| Compound | Case | Method | Shortest bond length from Sn to the ligand's sulfuryl O [Å] | Longest bond length from Sn to the ligand's sulfuryl O [Å] |
|---|---|---|---|---|
| [Sn(SO₄)₂]²⁻ anion in water | distorted pyramidal, with the ion at the apex, singlet, ligand bound by 4 sulfuryl O; ligand, in any protonation state: sulfate | B3LYP-D4/C-PCM with no outer waters | 2.242 | 2.445 |